Calculated properties

α-antimony(III) telluride, Fe dopant on a Sb site
functional: HSE
remark: this charge state isn't settled
shortest Fe–Te bond length, q = -1: 2.83 angstrom
Fe off-site displacement, q = -1: 0.13 angstrom